Calculated properties

Crystal	Space group	Method	Result
Ba2Mn(OH)6	P2_1/c, monoclinic	HSE06	magnitude of the largest Mn magnetic moment within atomic spheres 4.23 Bohr magnetons
Ba2V3F10	C2/m, monoclinic	HSE06	magnitude of the largest V magnetic moment within atomic spheres 2.26 Bohr magnetons
YVW2O8	P2/c, monoclinic	HSE06	magnitude of the largest V magnetic moment within atomic spheres 1.62 Bohr magnetons; magnitude of the largest W magnetic moment within atomic spheres 0.40 Bohr magnetons
RbOsF8	P4/nmm, tetragonal	HSE06	magnitude of the largest Os magnetic moment within atomic spheres 0.51 Bohr magnetons